| crystal | system | functional | remark | result |
|---|---|---|---|---|
| clean Mo(110) surface | band of the antisymmetric W-F stretch of F bonded to Mo and W (2 modes per cell) at the reacting site after the step WF6 → WF5* + F*, 1.1 nm² per periodic cell | rev-vdW-DF2 | not checked against measurements; the product may have lower forms | infrared intensity (per cell, field normal to the surface) 0.2 km/mol |
| Sb adatom on Ag(100) | - | r2SCAN+rVV10 | not checked against measurements | adsorption energy from the free atom (negative if bound) -3.211 eV |
| initially unpassivated iridium (100) surface with iodine adsorbed to an areal density of 0.9 atoms/nm² | reaction HI(g) → I(surface) + 1/2 H2(g), 1.18 nm² slab cell | r2SCAN+rVV10 | this method missed its lab check | mean reaction energy (from zero up to this coverage) -2.74 eV |
| AlCl2I(ads) on Ni2Al3(10-11) with Al termination | - | r2SCAN+rVV10//rev-vdW-DF2 | the same calculation in rev-vdW-DF2 missed its lab check on binding energies | harmonic free energy of adsorption at 10 Pa (200 °C) -1.49 eV; harmonic free energy of adsorption at 10 Pa (300 °C) -1.22 eV; harmonic free energy of adsorption at 10 Pa (400 °C) -0.97 eV |
| amorphous indium gallium oxide with an atomic In:Ga ratio of 2:1 | O atom (bonded to 2 In and 1 Ga; 3.91 Å from the defect) at an O vacancy holding one H (charge -1; as H on metal; the missing O was bonded to 2 In and 1 Ga; nearest metals Ga at 1.8 Å, In at 2.0 Å, In at 2.4 Å, In at 3.4 Å and In at 3.5 Å) | HSE06 on r2SCAN geometries | such values missed their lab check; a learned potential made the glass; it may ionize in a larger cell; metals trap two of the electrons, and in HSE06 such forms are almost never as stable as charge +1; includes a lasting rearrangement of the glass | quadrupole coupling C_Q of ¹⁷O 4.70 MHz |
| clean Ta(110) surface | N atom (bonded to 5 Ta of the surface) of reacted NO (split into N (on Ta) and O (on Ta)), areal coverage of 0.81 per square nanometer | r2SCAN ΔSCF on r2SCAN+rVV10 geometries | not checked against measurements; other products may be lower | core-level N 1s binding-energy shift (relative to N bonded to 3 H in gaseous NH3, after adding the adsorbate-free surface's work function) -3.54 eV; initial-state part of the N 1s shift (relative to N bonded to 3 H in gaseous NH3, after adding the adsorbate-free surface's work function) 1.72 eV; final-state (screening) part of the N 1s shift (relative to N bonded to 3 H in gaseous NH3, after adding the adsorbate-free surface's work function) -5.26 eV |
| cubic zinc monosulfide | sodium-on-zinc substitution complexed with a sodium-on-zinc substitution, ground-state configuration in each charge state | DFT-HSE06 | the pair may not be bound; not checked against measurements | change in formation energy at a hydrostatic volume change of -1.5% (charge -2, Fermi level at the valence band top) 173 meV; change in formation energy at a hydrostatic volume change of +1.5% (charge -2, Fermi level at the valence band top) -175 meV; change in formation energy at -2% biaxial strain in the (001) plane in the most favourable orientation (charge -2, Fermi level at the valence band top) 16 meV; change in formation energy at +2% biaxial strain in the (001) plane in the most favourable orientation (charge -2, Fermi level at the valence band top) -420 meV; change in formation energy at -1% strain under uniaxial stress along [110] in the most favourable orientation (charge -2, Fermi level at the valence band top) -59 meV; change in formation energy at +1% strain under uniaxial stress along [110] in the most favourable orientation (charge -2, Fermi level at the valence band top) -108 meV |
| clean Co(0001) surface | Cl atom (bonded to Mo) of intact adsorbed MoOCl4, areal coverage of 1.19 per square nanometer | r2SCAN ΔSCF on r2SCAN+rVV10 geometries | its lab check passed, but had no case like this; at best metastable, as a reacted form is lower; a charge-transfer final state, so the main line may lie higher | core-level Cl 2p3/2 binding energy (from the Fermi level, calibrated to one measured line) 197.62 eV |